We ran DD-PBE0 on HSE06 geometries on silicon-site cobalt (Co(Si)) in 4H-silicon carbide (P63mc, #186) (at the h site of the Si sublattice in 4H, -1 charge state, total spin 2, near-Cs symmetry) (remark: the ground state is unsure) and found that its total net spin on carbon atoms is 1.02 electrons, its total net spin on cobalt atoms is 2.71 electrons and its total net spin on silicon atoms is 0.27 electrons.

When the carbon–oxygen complex (C(Si)–O(i)) in quartz (silica) (P3221, #154) (q = -1, S = 1/2, approximately C1 symmetry) is calculated with PBEsol on HSE06 geometries (remark: this charge is never the stable one), the total net spin on carbon atoms is 0.00 electrons, the total net spin on oxygen atoms is 1.01 electrons and the total net spin on silicon atoms is -0.01 electrons.